{"compound": "hydroxylated α-quartz SiO2(0001) (9.7 geminal silanols/nm²)", "system": "etch step (*O)2SiF2 + H2S(g) → (*O)SiF2(SH) + *OH (H2S breaking the Si-O back bond), 1.44 nm² cell", "method": "RPBE//r²SCAN+rVV10", "remark": "r2SCAN+rVV10 missed its lab check on barriers; a higher saddle may lie on the way", "energy barrier from the adsorbed reactants to the transition state [eV]": 2.42, "barrier height relative to the separated reactants [eV]": 2.27, "reverse barrier height [eV]": 1.18}
{"compound": "Si(111), with one H on each top Si atom", "system": "etch step (*Si)GeHF2 → *SiF + GeHF(g) (GeHF leaving), 1.15 nm² cell", "method": "ωB97M-V//r²SCAN+rVV10 with a CCSD(T) cluster correction", "remark": "r2SCAN+rVV10 missed its lab check on barriers", "E_act [eV]": 1.47}